Simulation summary

When La2Ru2Ge (C2/c) is calculated with r2SCAN, the incompressibility is 95 GPa. We ran r2SCAN+rVV10 on C8H10F3N3O3 (P-1) and found that its incompressibility is 14 GPa. When Al9Ag2Ba3 (Immm) is calculated with r2SCAN, the incompressibility is 51 GPa. When Ta2Co (I4/mcm) is calculated with r2SCAN, the incompressibility is 237 GPa. We ran r2SCAN on GaZr6C4 (Cmcm) and found that its incompressibility is 175 GPa. When Ir3Ni (I4/mmm) is calculated with r2SCAN, the incompressibility is 329 GPa. When ordered Hf0.5Zr0.5C (R-3m) is calculated with r2SCAN, the incompressibility is 238 GPa. When AuFeMn2N (P4/mmm) is calculated with r2SCAN, the incompressibility is 165 GPa.